the Pt(111) surface reaction H* + Al(CH₃)* → CH₄* + Al* was studied in rev-vdW-DF2, where its Al-C distance in the transition state (breaking bond) equals 2.12 Å, its C-H distance in the transition state (forming bond) equals 1.44 Å, its magnitude of the transition state's imaginary frequency (rigid slab) equals 1167 cm-1, its net Bader charge on the adsorbate in the transition state equals 1.71 e and its zero-point correction to the forward barrier equals 0.01 eV.

Within r2SCAN+rVV10//rev-vdW-DF2, the reaction NH3* → NH2* + H* on Ir(211) precovered with 1.6 (MeCp) per nm² (1.82 nm² cell) (remark: the same calculation in rev-vdW-DF2 missed its lab check on clean surfaces' barriers; the clean surface's cell may differ in width) is found to have an energy of the transition state less that on the clean surface, both relative to the gas of 0.39 eV.

Within HSE06 hybrid DFT, W substituting for Ga, with F added, near the a-HfO₂/a-InGaZnO₄ interface (depth in a-InGaZnO₄ = 1.4 Å, relative to interface 1) (remark: one site in one model; this method missed its lab check) is found to have an isotropic W-183 hyperfine coupling of the atom with the most spin (charge state +1) of -165.9 MHz.

Within r2SCAN meta-GGA, an Bi atom dissolved interstitially in amorphous Ti₃₅Al₁₅N₅₀ (largest interstitial voids as initial sites, relaxed, arithmetic mean over sites) (remark: not checked against measurements; a learned potential made the glass; the glass settled further at some sites) is found to have a solution energy (against bulk Bi) of 1.86 eV.